At the GGA-PBEsol level, a neutral Al vacancy (next to 8 Ag and 4 Al) in Ag5Al3 (space group Cm) (32-atom cell, Ag-rich) shows a formation energy of 0.68 eV.

At the PET-MAD-S 1.6 (machine-learned potential) level, a neutral Cd vacancy (site 2 of 4) in Cd6SSe5 (space group Cmmm) (24-atom cell, from the pure elements) shows a formation energy of 2.44 eV.